Computed values

Crystal & Symmetry & Theory & Result \\
\hline
Na$_2$Cu$_2$PuS$_4$ & C2/m & r2SCAN & magnitude of the Cu quadrupole coupling constant 4.54 MHz; highest zero-field quadrupole resonance frequency of the Cu nuclei 2.49 MHz \\
Ti3Ta3Sn2 & R32 & r2SCAN & magnitude of the Ta quadrupole coupling constant 862 MHz; highest zero-field quadrupole resonance frequency of the Ta nuclei 183 MHz; zz component of the Sn electric-field-gradient tensor in its principal axis system 0.35 ×10²¹ V/m²; EFG asymmetry (Sn) 0.00 \\
HfTiNi$_2$ & R$\bar{3}$m & r2SCAN & magnitude of the Ti quadrupole coupling constant 45.2 MHz; highest zero-field quadrupole resonance frequency of the Ti nuclei 9.68 MHz; zz component of the Ni electric-field-gradient tensor in its principal axis system 1.79 ×10²¹ V/m²; EFG asymmetry (Ni) 0.00; magnitude of the Ni quadrupole coupling constant 7.01 MHz; highest zero-field quadrupole resonance frequency of the Ni nuclei 3.51 MHz \\
NaNbO$_2$ & P6$_3$/mmc & r2SCAN & magnitude of the Nb quadrupole coupling constant 28.1 MHz; highest zero-field quadrupole resonance frequency of the Nb nuclei 4.68 MHz; zz component of the O electric-field-gradient tensor in its principal axis system -1.85 ×10²¹ V/m²; EFG asymmetry (O) 0.00; magnitude of the O quadrupole coupling constant 1.15 MHz; highest zero-field quadrupole resonance frequency of the O nuclei 0.344 MHz \\
Ni$_4$ZnN & C2/c & r2SCAN & magnitude of the N quadrupole coupling constant 0.490 MHz; highest zero-field quadrupole resonance frequency of the N nuclei 0.489 MHz \\
MoRuSi & Pnma & r2SCAN & magnitude of the Ru quadrupole coupling constant 17.9 MHz; highest zero-field quadrupole resonance frequency of the Ru nuclei 5.01 MHz; zz component of the Si electric-field-gradient tensor in its principal axis system 1.57 ×10²¹ V/m²; EFG asymmetry (Si) 0.07 \\
Cs$_3$NaTh$_2$Se$_6$ & C2/m & r2SCAN+rVV10 & magnitude of the Th quadrupole coupling constant 546 MHz; highest zero-field quadrupole resonance frequency of the Th nuclei 163 MHz \\
HfCoSi & Cmcm & r2SCAN & magnitude of the Co quadrupole coupling constant 32.4 MHz; highest zero-field quadrupole resonance frequency of the Co nuclei 6.89 MHz; zz component of the Si electric-field-gradient tensor in its principal axis system 1.67 ×10²¹ V/m²; EFG asymmetry (Si) 0.57 \\
Zr4CuAl & P4/mcc & r2SCAN & magnitude of the Cu quadrupole coupling constant 8.31 MHz; highest zero-field quadrupole resonance frequency of the Cu nuclei 4.16 MHz; zz component of the Al electric-field-gradient tensor in its principal axis system 1.00 ×10²¹ V/m²; EFG asymmetry (Al) 0.00; magnitude of the Al quadrupole coupling constant 3.54 MHz; highest zero-field quadrupole resonance frequency of the Al nuclei 1.06 MHz \\
LaPd$_4$In$_2$Sn & R$\bar{3}$m & r2SCAN & magnitude of the In quadrupole coupling constant 189 MHz; highest zero-field quadrupole resonance frequency of the In nuclei 31.5 MHz; zz component of the Sn electric-field-gradient tensor in its principal axis system 4.47 ×10²¹ V/m²; EFG asymmetry (Sn) 0.00 \\
BaZn$_2$Ge$_2$ & I4/mmm & r2SCAN & magnitude of the Zn quadrupole coupling constant 5.34 MHz; highest zero-field quadrupole resonance frequency of the Zn nuclei 1.60 MHz; zz component of the Ge electric-field-gradient tensor in its principal axis system 8.06 ×10²¹ V/m²; EFG asymmetry (Ge) 0.00; magnitude of the Ge quadrupole coupling constant 38.2 MHz; highest zero-field quadrupole resonance frequency of the Ge nuclei 6.37 MHz \\
CaVSbO6 & P-31c & r2SCAN & magnitude of the V quadrupole coupling constant 0.938 MHz; highest zero-field quadrupole resonance frequency of the V nuclei 0.201 MHz; zz component of the Sb electric-field-gradient tensor in its principal axis system 2.66 ×10²¹ V/m²; EFG asymmetry (Sb) 0.00; magnitude of the Sb quadrupole coupling constant 34.9 MHz; highest zero-field quadrupole resonance frequency of the Sb nuclei 10.5 MHz \\